Calculated properties

r2SCAN+rVV10 run on free-standing (110) slab of polar orthorhombic (Pca21) HfO₂ with 8 cation layers, polar direction c, surface excess of 1 O per 36 Å² on each side, as peroxo species (remark: not checked against measurements) finished: interlayer separation Δz between cation planes 1 and 2 (plane 1 on the higher-vacuum-level side) = 1.560 angstrom, interlayer separation Δz between cation planes 2 and 3 (plane 1 on the higher-vacuum-level side) = 2.044 angstrom, interlayer separation Δz between cation planes 3 and 4 (plane 1 on the higher-vacuum-level side) = 1.597 angstrom, interlayer separation Δz between cation planes 4 and 5 (plane 1 on the higher-vacuum-level side) = 2.043 angstrom, interlayer separation Δz between cation planes 5 and 6 (plane 1 on the higher-vacuum-level side) = 1.550 angstrom, interlayer separation Δz between cation planes 6 and 7 (plane 1 on the higher-vacuum-level side) = 2.144 angstrom
r2SCAN+rVV10 run on free-standing ZrO₂ slab (parent phase: monoclinic P21/c, orientation: (011), cation layers: 8), H₂O coverage of 5 per 38 Å² on each side (remark: not checked against measurements) finished: mean interplanar spacing of cation planes 1 and 2 over both film surfaces, indexed from each surface inwards = 1.597 angstrom, mean interplanar spacing of cation planes 2 and 3 over both film surfaces, indexed from each surface inwards = 2.123 angstrom, mean interplanar spacing of cation planes 3 and 4 over both film surfaces, indexed from each surface inwards = 1.586 angstrom, mean interplanar spacing of cation planes 4 and 5 over both film surfaces, indexed from each surface inwards = 2.131 angstrom